formula, space group, system, functional, remark, result
HgCd2, I4/mmm, "(001) surface, 8.7 Å film", GGA-PBEsol, doubtful, "near-Fermi-level density of states (DOS, window half-width ≈ 0.2 eV) 0.307 states/eV per atom"
Rh5Si3, Pbam, -, GGA-PBEsol, -, ΔHf -0.81 eV/atom
NbPtPd4, Cmmm, "neutral antisite Pt on the Nb sublattice (Pt_Nb), 36-atom supercell", HSE, "doubtful: the average over energy may be far from the value at the Fermi level itself, and can even change the other way", "near-Fermi-level density of states (DOS, window half-width ≈ 0.4 eV) 0.458 states/eV per atom"
NbPtGe, P-6m2, "neutral vacancy on the Nb sublattice (V_Nb), 36-atom supercell", GGA-PBEsol, -, "near-Fermi-level density of states (DOS, window half-width ≈ 0.4 eV) 0.582 states/eV per atom"
AgSb3(11-20), R-3m, film 12.6 angstroms in thickness, HSE, doubtful: the cell's symmetry or starting geometry may have kept it from a lower structure, "near-Fermi-level density of states (DOS, window half-width ≈ 0.2 eV) 0.509 states/eV per atom"
A15 V3Pt, Pm-3n, "Hf substituting for V, 16.7% Hf", PBEsol+SOC, -, "near-Fermi-level density of states (DOS, window half-width ≈ 0.4 eV) 1.160 states/eV per atom"
La4Ir3RhAu2, Cm, -, GGA-PBEsol, -, average volume per atom 22.6 Å³/atom
CaOBr, -, "Cl-on-Br substitution (Cl_Br) in a sheet, 1 in every 8 substituted", GGA-PBEsol, -, substitutional energy -0.43 eV
RhZn2Al6, P-62m, -, GGA-PBEsol, -, ΔHf -0.25 eV/atom
MnFe3CoPd2Ni, C2/m, -, MACE-MPA-0 (machine-learned potential), -, average volume per atom 12.9 Å³/atom
LiZr3, I4/mmm, "neutral Li vacancy, 32-atom cell", HSE, -, "near-Fermi-level density of states (DOS, window half-width ≈ 0.4 eV) 0.907 states/eV per atom"
ordered Mg0.25Cd0.25Zn0.5S, I-42m, -, HSE, -, computed bandgap 3.19 eV
Ca2MnO4 (dicalcium manganate), Pbam, "(010) facet, film 13.9 angstroms in thickness", PBEsol+U, doubtful: it includes the strain energy of another functional's geometry, surface energy 1.78 J/m2
AlAsSiS, P3m1, "two-dimensional crystal, 2-layer-thick film", HSE06+D3, -, average distance from each atom to its closest neighbor 2.340 angstrom; thickness between the outermost atoms 12.51 angstrom; mean layer spacing 7.990 angstrom
Sn4BiTe5, I4/m, -, GGA-PBEsol, -, computed bandgap 0.00 eV
Ag2RhAu, Cmmm, -, r²SCAN, -, "near-Fermi-level density of states (DOS, window half-width ≈ 0.4 eV) 0.636 states/eV per atom; spin polarization near EF -45.57 %; Hill-averaged shear modulus GH 35.84 GPa; Young's modulus (Voigt–Reuss–Hill average) 99.15 GPa; largest on-site spin moment 0.897 μ_B; Poisson's ratio νH in the Hill approximation 0.383"